Au4 Cu1 Mg2 Sn1(10-10) in No. 166 (slab thickness = 5.3 Å) was studied in r²SCAN+SOC, where its electron work function equals 4.58 eV.

Within HSE06, a Ta-for-W substitution (Ta_W) in C3 Nb5 W1 in No. 156 (site fraction 1/4) is found to have an electronic density of states near the Fermi level (within about 0.4 eV) of 0.290 states/eV per atom.

A La-for-Ba substitution (La_Ba) (16-fold site) in Al6 Ba5 in No. 187 (site fraction 1/15) was studied in r²SCAN+SOC, where its electronic density of states near the Fermi level (within about 0.4 eV) equals 0.632 states/eV per atom.

A neutral Cu interstitial in ZnIrF6 in R-3 (32-atom cell, from the pure elements) was studied in r²SCAN+D3(BJ)-ATM (remark: doubtful: it includes the strain energy of another functional's geometry), where its ΔEf equals 0.42 eV.

Within HSE06, Al1 Ba1 H1 Sn1(11-20) in No. 156 (slab thickness = 11.4 Å) is found to have a γ_surf of 0.76 J/m^2.

Al2 Fe25 in No. 166 (distant pair) was studied in PBEsol (remark: doubtful: the cells may differ in a second way, such as a distortion that only some of them made, so their differences needn't come from the stated change), where its energy change ΔE on forming the pair from isolated defects equals 0.276 eV.

Ag1 Ba2 Sr1(100) in No. 62 (slab thickness = 12.7 Å) was studied in vdW-DF-cx, where its electronic density of states near the Fermi level (within about 0.2 eV) equals 1.034 states/eV per atom.

Within r²SCAN+D4, the neutral Bi vacancy (V_Bi) in Bi1 Cl6 Cu2 K1 in No. 148 (40-atom host supercell) is found to have a total spin magnetic moment of the cell of 3 Bohr magnetons and a highest spin magnetic moment among all atomic sites of 0.348 Bohr magnetons.

Within HSE06, the (010) surface of Sc2RuGeSi in C2/m (4.0 Å film) is found to have an electron work function of 3.97 eV.

Within LDA, a Nb-for-Ti substitution (Nb_Ti) (site 2 of 3) in Cu3 Ti5 in No. 123 (site fraction 1/20) (remark: doubtful: it includes the strain energy of another functional's geometry) is found to have a substitution energy E_sub of 0.47 eV.

Within r2SCAN, a neutral Mg antisite on the In site (Mg_In) in In1 Mg5 in No. 65 (36-atom host supercell) is found to have a mean radial shift ⟨Δr⟩ of the defect's first neighbours (negative if inward) of 0.013 Å and a largest displacement magnitude among host-lattice atoms of 0.019 Å.

Within N12, Co1 Cu1 Pt1(110) in No. 107 (slab thickness = 11.3 Å) (remark: doubtful: it includes the strain energy of another functional's geometry) is found to have a γ_surf of 2.10 J/m^2.

An Ir-for-Co substitution (Ir_Co) (next to 12 Co) in Co7 Ni1 in No. 225 (dopant: Ir, 14.3%) was studied in PBEsol+DMFT, where its highest long-lived on-site d-electron moment in the paramagnetic (PM) phase equals 0.800 Bohr magnetons and its largest unscreened (instantaneous) d-shell local moment equals 1.640 Bohr magnetons.

Ag3 Mg4 Sn1(11-20) in No. 166 (slab thickness = 9.5 Å) was studied in PBEsol, where its electron work function equals 3.97 eV.

Within PBEsol, Ag2 Nb1 in No. 191 is found to have a volume of 16.7 Å3/atom.

Hf2 O1 in No. 136 was studied in HSE06, where its electronic density of states near the Fermi level (within about 0.4 eV) equals 0.336 states/eV per atom.